First-principles data

CaPd2P2 (calcium palladium phosphide) (I4/mmm, tetragonal); AM05; theoretical electronic band gap: 0.00 eV; vs experiment: band gap 0 eV (ThCr2Si2 type, a metal, no gap)